{"formula": "(101̄)-oriented C₁₄H₁₈O₁₂S₂Zn surface", "sg": "No. 2", "case": "O (out of CH₂O₂S) termination above H₂O (out of H₄O), 2 H (out of H₄O), CH₂OS (out of CH₂O₂S) and C", "xc": "r2SCAN+rVV10", "outward displacement of the outermost O atoms relative to the slab centre [Å]": 0.01}
{"formula": "(101)-oriented gamma-CuTi-type AgTi surface", "case": "Ti termination above Ag", "xc": "r2SCAN", "outward displacement of the outermost Ti atoms relative to the slab centre [Å]": -0.21}